First-principles data

Q: What does PET-OMAD-S (machine-learned potential) give for Ruddlesden–Popper Sr3Ti2O7 (space group I4/mmm, #139) (-2% biaxial strain in the (001) plane)?
A: The strain energy E_s is 10.04 meV/atom and the mean in-plane stress σ_∥ (positive = tensile) is -6.608 GPa.